{"formula": "N3Ti2Zr", "sg": "P-3m1, trigonal", "xc": "DFT (PBE)", "N(E) within ~0.2 eV of EF [states/eV per atom]": 0.361}
{"formula": "Ga2Al2Sb3As", "sg": "Cm", "xc": "PW91", "remark": "doubtful: the gap is so narrow that the bands may be inverted", "directional harmonic mean hole mass ⟨1/mh*⟩⁻¹ [m_0]": 0.073}